DFT results

compound; symmetry; method; result
LiAgIn₂Se₃Te; P1; N12; theoretical minimum direct energy gap 0.815 eV
CuSiO3; R-3; HLE17; total magnetic moment per atom 0.20 μB per atom
ordered LuCuSTe₀.₅Se₀.₅; Cm; r2SCAN; harmonic mean of the directional hole effective masses 0.335 m_0
SrCaNI; P6₃mc; r2SCANh; theoretical minimum direct energy gap 3.236 eV